Computed values

formula; method; Φ_Bn [eV]
Mo(110)/polar orthorhombic hafnia-structured HfO2(210) interface; r²SCAN+rVV10 with HSE06 band edges; 2.22